First-principles data

The (001) surface of CoPd2 in C2/m (11.9 Å thick film) was studied in GGA-PBEsol, where its γ_surf equals 1.62 J/m2.

The (10-11) surface of KRuO3 in R-3m (8.9 Å thick film) was studied in SevenNet-l3i5 (machine-learned potential), where its γ_surf equals 0.23 J/m2.

Within GGA-PBEsol, the (010) surface of AgCoF4 in Cmmm (3.6 Å film) (remark: not the ground state) is found to have a γ_surf of 0.18 J/m2.

Within PET-OMat-S (machine-learned potential), the (110) surface of LaNiAu2 in Cmcm (11.5 Å thick film) is found to have a γ_surf of 1.08 J/m2.

Within HSE, the (100) surface of Al3BP3As in Pmm2 (9.2 Å thick film) is found to have a γ_surf of 0.84 J/m2.

Within GGA-PBEsol, the (110) surface of MgHfPt2Bi2 in I-42d (4.6 Å thick film) is found to have a γ_surf of 1.04 J/m2.

Within r²SCAN+rVV10, the (010) surface of zirconium germanate (ZrGeO4) in P2_1/c (9.3 Å thick film) (remark: doubtful: it includes the strain energy of another functional's geometry) is found to have a γ_surf of 1.43 J/m2.

The (11-20) surface of CdHg2Zn2Se5 in R3m (4.2 Å thick film) was studied in r²SCAN, where its γ_surf equals 0.22 J/m2.

The (110) surface of Ta2Nb5 in I4/mmm (11.6 Å thick film) was studied in r²SCAN, where its γ_surf equals 2.32 J/m2.

Within DFT-LDA, the (10-10) surface of ZrTi5 in P-62m (4.4 Å thick film) (remark: doubtful: it includes the strain energy of another functional's geometry) is found to have a γ_surf of 2.20 J/m2.

The (110) surface of Mo4BSi in P4/mcc (8.1 Å thick film) was studied in HSE12s (remark: doubtful: it includes the strain energy of another functional's geometry), where its γ_surf equals 3.05 J/m2.

The (110) surface of MgZrZn2 in Fm-3m (16.1 Å thick film) was studied in GAM (remark: doubtful: it includes the strain energy of another functional's geometry), where its γ_surf equals 1.39 J/m2.

The (100) surface of yttrium tantalate (YTaO4) in Pmn2_1 (5.3 Å thick film) was studied in GGA-PBEsol, where its γ_surf equals 1.13 J/m2.

Within GGA-PBEsol, the (110) surface of YAu8Al2 in C2/m (8.1 Å thick film) is found to have a γ_surf of 1.08 J/m2.

The (10-10) surface of SrMgAg2Zn2 in P-3m1 (11.7 Å thick film) was studied in GGA-PBEsol, where its γ_surf equals 1.09 J/m2.

The (110) surface of Hf2ZrCoCu2Al3 in Amm2 (3.7 Å thick film) was studied in r²SCAN+rVV10 (remark: doubtful: it includes the strain energy of another functional's geometry), where its γ_surf equals 2.45 J/m2.